ThSr4B10C10 (P4/m) / PBEsol / atomic volume 11.3 Å^3/atom
Zr11Sc4GeS30 (C2/m) / r2SCAN / ΔE_f -1.74 eV atom⁻¹
GaIr4Ge3 (Pm) / PBEsol / shear modulus μ 59 GPa / modulus of elasticity 159 GPa
(01-1)-oriented Zr11Lu12PO41N surface (P1) / r2SCAN / surface formation energy 1.15 J/m^2
GdGeBO5 (P21/c) / r2SCAN / ΔE_f -2.74 eV atom⁻¹
AlCuTe2 (Pna21) / r2SCAN / shear modulus μ 27 GPa / modulus of elasticity 69 GPa
(100)-oriented Ta2Ni2Mg2O9 surface (Pbcn) / r2SCAN+U / surface formation energy 1.25 J/m^2
ZrCeAs2 (R-3m) / r2SCAN / calculated bandgap 0.00 eV
V2GaO4 (I41/amd) / r2SCAN / ΔE_f -2.42 eV atom⁻¹
ZrAlTe2 (P-3m1) / r2SCAN / shear modulus μ 26 GPa / modulus of elasticity 62 GPa
NiY2Si3 (Fddd) / PBEsol / incompressibility 113 GPa
Co2LaNaO5 (Pnma) / r2SCAN+U / magnetic moment 0.00 μB/atom